DFT results

compound, symmetry, case, functional, remark, result
Ag5CuSn2, "Pm, #6", -, DFT (PBEsol), -, electronic density of states near the Fermi level (within about 0.4 eV) 0.263 states/eV per atom
Y2Ni8GaAl, "Cmmm, #65", +0.5% equibiaxial strain in (010), PET-OMat-S (machine-learned potential), -, cell volume per atom 14.2 Å3/atom
Sn3SSe3Te2, -, 2D slab, hybrid DFT (HSE06), doubtful, ionisation energy 5.97 eV
B2 CoFe, "Pm-3m, #221", -1% equibiaxial strain in (001), SevenNet-l3i5 (machine-learned potential), -, strain energy 0.082 meV per atom; ⟨σ∥⟩ (tension positive) -0.071 GPa
CaMnF4, "I4/mcm, #140", -, DFT (PBEsol), -, magnetic moment 0.83 μB/atom
RbSrBr2I, P4/mmm, -, DFT (PBEsol), -, electron effective mass m* 0.37 m₀
Sr2TiMnO6, "P4/mmm, #123", -, AM05, not the ground state, magnetic moment 0.30 μB/atom
ZrTi3O8, "P2, #3", -, DFT (PBEsol), -, shortest center-to-vertex distance in the Zr coordination polyhedron 2.015 Å; distance from zirconium to the furthest atom in its first coordination sphere 2.194 Å
MgCuO2, "Cm, #8", -, DFT (PBE), -, ΔHf -1.46 eV per atom
HfNi3, R-3m, -, DFT (PBEsol), -, electronic density of states near the Fermi level (within about 0.4 eV) 0.263 states/eV per atom
vacancy-ordered double perovskite Rb2TiCl6, -, -, DFT (PBEsol), -, εs 8.0
Fe4CoNi3, I4/mmm, -, MEAM (force field), -, C44 87.24 GPa
VMnZn, "Ama2, #40", -, RPBE, -, electronic density of states near the Fermi level (within about 0.4 eV) 0.914 states/eV per atom
Y2AuAlTe5, "P3m1, #156", +1.6% equibiaxial strain in (10-10), rev-vdW-DF2, -, cell length c 17.37 Å; D_calc 6.322 g/cc; ⟨dNN⟩ 2.886 Å; shortest center-to-vertex distance in the Y coordination polyhedron 2.947 Å; distance from yttrium to the furthest atom in its first coordination sphere 3.244 Å; strain along the (10-10) plane normal -0.973 %
InGaNb2S4Se4, -, sheet, PW91, -, theoretical band-gap energy 0.18 eV
K2AuFeH6, "P4/mmm, #123", -, DFT (r2SCAN), -, electronic density of states near the Fermi level (within about 0.2 eV) 0.370 states/eV per atom; spin polarization near the Fermi level -67.49 %; max. atomic spin moment ms 2.228 μB